First-principles data

r²SCAN-D4//ωB97X-D3(BJ) run on gas-phase dissociative electron attachment e⁻ + Si(OMe)3(acac) → Si(OMe)2(acac) + OCH3⁻, acac: acetylacetonato (remark: not checked against measurements) finished: thermochemical threshold E_th(0 K) = 1.38 eV
CCSD(T)//ωB97X-D3(BJ) run on gas-phase dissociative ionization e⁻ + GeMe3(NMe2) → GeMe3⁺ + NMe2 + 2 e⁻ (remark: not checked against measurements) finished: thermochemical threshold E_th(0 K) = 9.69 eV
r²SCAN-D4//ωB97X-D3(BJ) run on gas-phase dissociative ionization e⁻ + Zr(OMe)4(OMe2) → Zr(OMe)4 + Me2O⁺ + 2 e⁻ (remark: not checked against measurements) finished: thermochemical threshold E_th(0 K) = 9.91 eV
PBE0-D3(BJ)//ωB97X-D3(BJ) run on gas-phase dissociative electron attachment e⁻ + NbCl5(NMe3) → NbCl5⁻ + NMe3 (remark: not checked against measurements) finished: thermochemical threshold E_th(0 K) = -2.27 eV
ωB97M-V//ωB97X-D3(BJ) run on gas-phase dissociative ionization e⁻ + B(NH2)(NHtBu)2 → B(NHtBu)2 + NH2⁺ + 2 e⁻ (remark: not checked against measurements) finished: thermochemical threshold E_th(0 K) = 16.38 eV
r²SCAN-D4//ωB97X-D3(BJ) run on the gas-phase dissociative electron attachment e⁻ + Ga(NH2)(NHtBu)2 → Ga(NH2)(NHtBu)⁻ + NHtBu (remark: not checked against measurements) finished: thermochemical threshold E_th(0 K) = 1.80 eV
PBE0-D3(BJ)//ωB97X-D3(BJ) run on gas-phase dissociative electron attachment e⁻ + YCl2(NHtBu) → YCl(NHtBu)⁻ + Cl (remark: not checked against measurements) finished: thermochemical threshold E_th(0 K) = 4.32 eV
PBE0-D3(BJ)//ωB97X-D3(BJ) run on gas-phase ion-pair formation e⁻ + Ti(OMe)3(OSiMe3) → Ti(OMe)2(OSiMe3)⁺ + OCH3⁻ + e⁻ (remark: not checked against measurements) finished: thermochemical threshold E_th(0 K) = 9.06 eV